DFT results

1. GaCuNi2 (space group #123), +6.75% [110]/[001] shear strain: r²SCAN mean density of states in a window of roughly ±0.2 eV centred on EF 0.325 states/eV per atom, ΔE vs. the undeformed cell 20.47 meV/atom, σ_shear 8.501 GPa
2. diindium selenide (space group #164): LDA mean density of states in a window of roughly ±0.2 eV centred on EF 0.301 states/eV per atom, average vF 8.357 10⁵ m/s
3. Pd8CuCo (space group #65): HSE mean density of states in a window of roughly ±0.2 eV centred on EF 0.507 states/eV per atom, spin polarization near the Fermi level -62.15 %, maximum spin magnetic moment on a single atom 2.555 Bohr magnetons
4. SnSeTe (space group P-3m1): LDA+SOC (remark: doubtful) mean density of states in a window of roughly ±0.2 eV centred on EF 0.704 states/eV per atom
5. Al2BaH2 (space group #164), lattice fixed to that of BaGa2H2: mBEEF mean density of states in a window of roughly ±0.2 eV centred on EF 0.063 states/eV per atom
6. HfAuZnIn (space group F-43m): LDA mean density of states in a window of roughly ±0.2 eV centred on EF 0.296 states/eV per atom
7. Ag3Au (space group #194): TASK mean density of states in a window of roughly ±0.2 eV centred on EF 0.254 states/eV per atom
8. PtPdTi6 (space group #200): HSE mean density of states in a window of roughly ±0.2 eV centred on EF 0.823 states/eV per atom